SiO2(101) (α-cristobalite, 4.9 single silanols/nm²), band of the rock of CH3 bonded to Si (the highest in wavenumber of 3 such; 3 modes per cell) at the reacting site after the step Hf-O-H* + SiMe3(NMe2) → Hf-O-SiMe3* + HNMe2 (earlier: HfCl4 binds at O-H and loses Cl as HCl, then H2O replaces the grafted group's Cl with OH, releasing HCl (three times)), 1.6 nm² per periodic cell / PBEsol (remark: not checked against measurements; another conformer than in r2SCAN+rVV10; a dipole slope is far from the other methods'; the product may have lower forms) / infrared band strength per cell for out-of-plane polarisation: 91 km/mol